First-principles data

crystal & system & method & H-F internuclear distance for the bond formed in going from reactants to products [Å] & hydrogen-fluorine bond order from Mayer analysis for the bond that the reaction forms \\
\hline
reactant-side complex (gas-phase protolysis, NbCl$_{2}$F$_{3}$ + HCl → NbCl$_{3}$F$_{2}$ + HF) & spin multiplicity 1 & ωB97X-D3(BJ) & 2.51 & 0.00 \\
reactant-side complex (gas-phase protolysis, WO(NH$_{2}$)$_{3}$F + NH$_{3}$ → WO(NH$_{2}$)$_{4}$ + HF) & spin multiplicity 1 & ωB97X-D3(BJ) & 2.28 & 0.00 \\